dangling bond on an N atom bonded to two Si, near the Si3N4–Si(001) interface, within non-crystalline Si3N4, 4.4 Å from interface no. 1 by HSE06 (remark: one site in one model; one charge is only metastable; the glass itself may hold the carrier; this method missed its lab check) -> E(0/-1) − EV, with EV of Si -0.10 eV
cubic BAs (No. 216), N on the As site (NAs), 1×10²⁰ defects per cm³ in the -1 charge state, 1 unpaired spin each, N displaced from the lattice site, without phonon-carrier scattering by r²SCAN + T-matrix and Boltzmann transport (remark: this method missed its lab check on dopants that give free carriers; leaves out scattering by the defect's spin or reorientation) -> average phonon-defect scattering rate at 1.5 THz due to force-constant changes only 0.41 ns⁻¹, average phonon-defect scattering rate at 2 THz due to force-constant changes only 1.4 ns⁻¹, average phonon-defect scattering rate at 3 THz due to force-constant changes only 12 ns⁻¹, average phonon-defect scattering rate at 4 THz due to force-constant changes only 65 ns⁻¹, average phonon-defect scattering rate at 6 THz due to force-constant changes only 54 ns⁻¹, average phonon-defect scattering rate at 8 THz due to force-constant changes only 65 ns⁻¹
(CH3)3SiN(CH3)2 adsorbed on bare Mo(110), coverage 0.89 × 10¹⁴ cm⁻², molecular state by r²SCAN+rVV10 (remark: at best metastable, as a reacted form is lower in r2SCAN+rVV10) -> energy cost of deforming the surface to its adsorbed geometry 0.11 eV, E_def(adsorbate) 0.33 eV, interaction energy of the strained adsorbate and surface in the distortion/interaction analysis -1.76 eV, nonlocal dispersion contribution to the adsorption energy -0.72 eV
monoclinic Ga2O3, defect pair of N on the O site and N on the O site (NO–NO), charge -1, spin 1/2, on the O site with 3 Ga at a mean 1.87 Å and the O site with 3 Ga at a mean 1.87 Å, about C2h symmetry, nucleus: Ga with 1 N at 1.85 Å and 3 O at 1.85 to 1.88 Å, 1.85 Å from the atom with the most spin, mean of 4 alike by PBEsol on HSE06 geometries (remark: this charge is never the stable one) -> ⁶⁹Ga quadrupolar coupling constant CQ -26.0 MHz, spin-up minus spin-down electron count in the atom's Voronoi cell 0.003 electrons
Si–O bond cleavage in the silicon oxynitride cluster model Si(NH2)2(OH)-OSiH3 by OH⁻ in aqueous solution, plus 3 explicit H2O, etchant conc. 1 M, proceeding associatively by r²SCAN-D4/SMD//B3LYP-D4 (remark: this method missed its lab check) -> G_rel of the reactant complex (RC) at 25 °C, with the infinitely separated reactants set to zero -10.7 kJ mol⁻¹, Gibbs free energy difference ΔG at 25 °C of transition state 1 (Si-O formation accompanied by H transfer) with respect to the sum of the isolated reactants 43.9 kJ mol⁻¹, free energy ΔG of the reaction intermediate referenced to infinitely separated reactants (adduct, 25 °C) 12.2 kJ mol⁻¹, ΔG(isolated reactants → transition state 2) for cleavage of the Si–O bond at 25 °C 30.6 kJ mol⁻¹, G(product complex) − G(separated reactants) at 25 °C -5.6 kJ mol⁻¹
gas-phase dissociative ionization e⁻ + GaMe2(CH2tBu) → GaMe(CH2tBu) + CH3⁺ + 2 e⁻ by r²SCAN-D4//ωB97X-D3(BJ) (remark: not checked against measurements) -> thermochemical threshold Eth(0 K) 13.10 eV
single Ru atom on free-standing graphene with a C monovacancy whose 3 edge atoms are substituted by N, at the first-order saddle point of the penetration path by r²SCAN+rVV10 -> d⊥ from the sheet mid-plane 0.34 Å, q_Bader(Ru) 0.93 e, m_Hirshfeld(Ru) 0.69 μB, total magnetisation 1 μB, r_min(Ru–N) 1.82 Å, r_min(Ru–C) 2.33 Å
fragmentation of adsorbed CHCN into CH and CN adspecies on Si-terminated CoSi2(111) by rev-vdW-DF2 (remark: this method missed its lab check) -> transition-state energy relative to the adsorbed reactant 1.36 eV
wz-Al0.67Sc0.33N with Ge and compensating vacancies on 12.5% and 4.17% of the cation lattice sites, respectively, σ = 0, single SQS configuration, Al24Sc16Ge6N48 by HSE06 on r²SCAN+rVV10 geometries (remark: this method missed its lab check) -> calculated band gap (counting any defect levels) 3.43 eV
the reaction Cu(iPr-amd)* + H* → Cu* + HiPr-amd* on Al-terminated θ-CuAl2(001), HiPr-amd: N,N'-diisopropylacetamidine, iPr-amd: N,N'-diisopropylacetamidinate by r²SCAN+rVV10//rev-vdW-DF2 (remark: this method puts whole depositions too far uphill; the surface itself rearranges) -> ΔE of reaction with adsorbates at infinite separation -0.15 eV
amorphous SiO2 with 4.1 OH/nm², reaction O-H* + SiH3(NSi2H6) → O-SiH2(NSi2H6)* + H2, cell footprint 1.45 nm², gas pressure set to 10 Pa by transition-state theory on ωB97M-V//r²SCAN+rVV10 (remark: r2SCAN+rVV10 missed its lab check on sticking probabilities; one patch of a glass that a learned potential made; the slab has a lower form; with estimated vibrations) -> log₁₀ of the net reaction rate per surface site (s⁻¹) at 150 °C, side reactions ignored -12.9, log₁₀ of the net reaction rate per surface site (s⁻¹) at 250 °C, side reactions ignored -10.9, log₁₀ of the net reaction rate per surface site (s⁻¹) at 350 °C, side reactions ignored -9.5, log₁₀ of the net reaction rate per surface site (s⁻¹) at 450 °C, side reactions ignored -8.4
a single Cu adatom at an A step (with a square microfacet) of Ru(0001) by transition-state theory on PBEsol (remark: the same calculation in r2SCAN+rVV10 missed its lab check on barriers) -> rate constant k(25 °C) per path for terrace hops 1.6e+10 s⁻¹, rate constant k(100 °C) per path for terrace hops 4.2e+10 s⁻¹
gaseous [Al(NH2)3]2 by PBE0-D3(BJ) -> molecular dipole moment 0.15 D, highest occupied molecular orbital (HOMO) energy -6.43 eV, calculated ΔE_HOMO-LUMO 5.86 eV, ZPE 413.2 kJ mol⁻¹, S°(298 K) 481 J/(mol K), harmonic ν̃ of the most intense IR band 830 cm-1
AlSb, In on the Al site (InAl), neutral defects at 1e20 cm⁻³ by r²SCAN + T-matrix and Boltzmann transport (remark: this method missed its lab check) -> average defect scattering rate of 0.5 THz phonons from mass contrast alone 0.038 ns⁻¹, average defect scattering rate of 1 THz phonons from mass contrast alone 1.0 ns⁻¹, average defect scattering rate of 1.5 THz phonons from mass contrast alone 22 ns⁻¹, average defect scattering rate of 2 THz phonons from mass contrast alone 32 ns⁻¹, average defect scattering rate of 3 THz phonons from mass contrast alone 16 ns⁻¹
β-Si3N4, Si-on-N antisite (SiN), charge -1, on the N site with 3 Si at 1.73 to 1.74 Å, atom: N with 3 Si at 1.69 to 1.77 Å, 2.8 Å from the defect by HSE06 ΔSCF on r²SCAN geometries (remark: such values missed their lab check) -> N 1s BE shift referenced to the same crystallographic site in the pristine host -1.08 eV, N 1s core-level shift with respect to the site-averaged pristine bulk value -0.98 eV
rutile TiO2, (101) film at -0.5% biaxial strain, space group P21/c, the ideal rutile cell's axes by PBEsol on r²SCAN+rVV10 geometries (remark: this method missed its lab check) -> electronic dielectric constant along a 7.44, relative permittivity at optical frequencies for E ∥ b 7.43, clamped-ion dielectric constant in the c direction 8.82
rutile MgF2 (P42/mnm), Si on F's site by r2SCAN -> Q_Bader(Si), q = -3 -2.75 e
gas-phase ion-pair formation e⁻ + TiCpBr3 → TiCpBr2⁺ + Br⁻ + e⁻ by B2GP-PLYP-D3(BJ)//ωB97X-D3(BJ) (remark: not checked against measurements) -> thermochemical threshold Eth(0 K) 7.41 eV
cubic GaSb (No. 216), (110) APB, ε⊥ = −3% (tension positive), energies as enthalpies at the resulting constant normal stress by PBEsol on r²SCAN geometries (remark: not checked against measurements) -> fault energy per unit area 178 mJ/m²
polar orthorhombic (Pca21) ZrO2 with Sc on 3.12% of the cation sites and F on 1.56% of the anion sites, stress-free, one quasi-random Zr31ScO63F cell, single domain, axis 1 the long one and 3 along the polarization as counted from fluorite by LDA (remark: not checked against measurements) -> piezoelectric charge constant d33 -3.3 pm/V, piezoelectric charge constant d31 -0.7 pm/V, piezoelectric charge constant d32 -2.9 pm/V, piezoelectric charge constant d15 -2.1 pm/V, piezoelectric charge constant d24 8.6 pm/V, thin-film piezoelectric coefficient d33,f along c, substrate-clamped -4.54 pm/V
H-covered Ge(001)-2×1, with its top layer of Si, reaction H* + H* → H2(g) (recombinative desorption) at the two atoms of one dimer (Si-H and Si-H), periodic surface cell, 2.56 nm² by transition-state theory on rev-vdW-DF2//r²SCAN+rVV10 (remark: r2SCAN+rVV10 missed its lab check on barriers) -> lg(k/s⁻¹) at 300 °C -7.2, lg(k/s⁻¹) at 400 °C -4.1, lg(k/s⁻¹) at 500 °C -1.8
gas-phase ion-pair formation e⁻ + HfF(NMe2) → Hf(NMe2)⁺ + F⁻ + e⁻ by PBE0-D3(BJ)//ωB97X-D3(BJ) (remark: not checked against measurements) -> thermochemical threshold Eth(0 K) 9.37 eV
non-crystalline Si2N2O, reaction Si-N + HF → Si-F + H-N of one molecule with one Si-N bond, scissile bond of 1.63 Å chosen to give a low-energy transition structure, attacked Si center bearing 3 N and 1 O, departing N 2-fold coordinated by Si with a bond angle of 126° by PBE0-D3(BJ) on r²SCAN+rVV10 geometries (remark: a learned potential made the glass) -> calculated gamma-point energy gap of the simulation cell before exposure to the molecule 4.96 eV
TiAl (P4/mmm), interstitial S, most stable site, S next to 4 Ti and 2 Al, S taken from H2S with release of H2 by RPBE on rescaled r²SCAN geometries (remark: not checked against measurements; run without spin, though r2SCAN would give the crystal moments) -> E_sol (no ZPE) 0.84 eV, zero-point-corrected dissolution energy (zero-point term from r²SCAN) 0.79 eV